First-principles data

r2SCAN predicts that the (311) surface of Ca3Ti4N7 (space group C2/m) has a work function φ of 2.16 eV.

In experiments on ZnO (P63mc), the ionisation energy is 7.92 eV. r2SCAN+rVV10 predicts that a (001) slab of ZnO (zinc oxide) (space group No. 62) has an ionisation energy of 5.44 eV.

HSE06 gives SrTeO3 (space group Pbcn) a theoretical electronic band gap of 4.60 eV.

r2SCAN+rVV10 predicts that BaPr4Cu4 (space group No. 71) has a crystallographic density Dx of 6.44 g/cc, an E_compound − E_competing phases of 62 meV/atom and a N(EF) of 0.89 per eV per atom.